Computed values

According to Boltzmann equation in the hybrid HSE06, ScSeS in P-1, No. 2 has a proportion of κ_lat carried by interband phonon tunnelling at 300 K in HSE06 of 6.00 %, a lattice thermal conductivity anisotropy ratio κ_max/κ_min at 300 K (BTE, HSE06) of 1.62, a LTC in the most thermally resistive direction at 300 K from the phonon Boltzmann equation at the HSE06 level of 1.96 W/(m K), a mean relative phonon linewidth at 300 K (HSE06) of 2.8 % and a mean phonon thermal conductivity at 300 K from Boltzmann transport with the HSE06 hybrid functional of 2.69 W/(m K).